Q: What does HSE06 (partly with r2SCAN force constants) + T-matrix and Boltzmann transport give for S on As's site in zinc-blende AlAs [F-43m] (charge +1, no free-carrier scattering, 1e20 defects/cm³) (remark: the same calculation in r2SCAN missed its lab check on dopants that give free carriers; the defect's scattering is probably a little low)?
A: The lattice thermal conductivity at 300 K with defect scattering from force-constant changes only is 82.3 W m-1 K-1.

Task: estimate the HSE06 on r2SCAN+rVV10 geometries result for La-doped zinc-blende Al0.75Sc0.25N (12.5% of cations replaced) (zero pressure, one Al30Sc12La6N48 SQS) (remark: not checked against measurements).
Answer: relative energy with respect to the wurtzite phase 94.9 meV per formula unit

Q: What does scalar-relativistic LDA give for the Cl–Pd pair (neutral atoms, isolated) (lowest electronic state found, relative to the separated-atom limit) (remark: not checked against measurements)?
A: The pair potential V(r) at r = 1.2 Å is 38.63 eV, the pair potential V(r) at r = 1.3 Å is 23.17 eV, the pair potential V(r) at r = 1.4 Å is 13.18 eV, the pair potential V(r) at r = 1.5 Å is 6.664 eV, the pair potential V(r) at r = 1.6 Å is 2.454 eV and the pair potential V(r) at r = 1.8 Å is -1.843 eV.

Q: What does rev-vdW-DF2 give for the surface reaction TaBr5(ads) + AlI3(ads) → AlBrI3(ads) + TaBr4(ads) on Al-terminated Al3Ta(110) (remark: further bonds break past the saddle)?
A: The Ta-Br separation at the saddle point for the dissociating bond is 3.29 Å, the forming Br-Al bond distance at the TS is 3.10 Å, the abs(ν_imag) at the TS, rigid slab is 42 cm-1, the net Bader charge on the adsorbate in the activated complex is -3.02 e and the ZPE correction to the forward barrier is -0.01 eV.